First-principles data

Crystal; Symmetry; Case; Method; Remark; Result; observed
TlVC2 (thallium vanadium carbide); R3m, #160; -; AM05; doubtful: it includes the strain energy of another functional's geometry; ΔHf 1.01 eV atom⁻¹; -
MnB2 (manganese boride); P6/mmm, #191; shear strain of +2.25% between the [11-20] and [0001] directions; SCAN; not the ground state; net magnetic moment μ 0.71 μB/atom; unstrained MnB2 (AlB2 type, P6/mmm): saturation moment per atom = 0.0633 μB
AlGa2P2Sb; P3m1, #156; -; LDA; -; "Voigt–Reuss–Hill shear modulus 41.67 GPa; E_Hill 105.3 GPa; elastic stiffness coefficient c11 134.0 GPa; elastic stiffness coefficient c12 49.68 GPa; elastic stiffness coefficient c13 36.39 GPa; elastic stiffness coefficient c33 153.9 GPa"; -
Nb; -; -; PBE; -; K0 170 GPa; bulk modulus = 170 GPa (bcc)